Simulation summary

At the r²SCAN+U level, CoGe4O10 [P42/mnm, no. 136] shows a magnetic moment of 0.00 μB/atom. According to DFT-r2SCAN, Sc4Pt7As6 [Im-3m, no. 229] has a magnetic moment of 0.00 μB/atom. At the DFT-r2SCAN level, Ag6HgAl6O13 [R-3, no. 148] shows a magnetic moment of 0.00 μB/atom. At the HSEsol level, TlY2CuO4 [P-3m1, no. 164] shows a magnetic moment of 0.00 μB/atom. At the DFT-r2SCAN level, Co3Al4 [R-3m] (remark: the magnetic order is undecided) shows a magnetic moment of 0.16 μB/atom. According to DFT-r2SCAN, Y2Sc4WN8 [Cm, no. 8] has a magnetic moment of 0.00 μB/atom. According to DFT-r2SCAN, NaAc3GeS3 [Pm-3m] has a magnetic moment of 0.00 μB/atom. At the DFT-r2SCAN level, Mn3Pd6Pb [C2/m, no. 12] shows a magnetic moment of 0.00 μB/atom. At the DFT-HSE06 level, ZnScGaO4 [P2/m, no. 10] shows a magnetic moment of 0.00 μB/atom. At the DFT-r2SCAN level, NdIr2Si2 [P4/nmm, no. 129] (remark: 4f moments left out) shows a magnetic moment of 0.00 μB/atom. Experiment gives ZnMnF6 (R-3) a saturation moment per atom of 0.359 μB (LiSbF6 type, 4.2 K, magnetization vs 1/H). According to r²SCAN+rVV10, ZnMnF6 [R-3] has a magnetic moment of 0.38 μB/atom. According to r²SCAN+rVV10, Li3NbS4 [I-43m, no. 217] has a magnetic moment of 0.00 μB/atom. According to r²SCAN+rVV10, Ba2BiGaO6 [Fm-3m, no. 225] has a magnetic moment of 0.00 μB/atom. At the DFT-r2SCAN level, WAs [Pnma, no. 62] shows a magnetic moment of 0.00 μB/atom. According to r²SCAN+U, brownmillerite Sr2FeScO5 has a magnetic moment of 0.00 μB/atom. At the DFT-PBEsol level, V3Ni2Si [Fd-3m, no. 227] shows a magnetic moment of 0.00 μB/atom.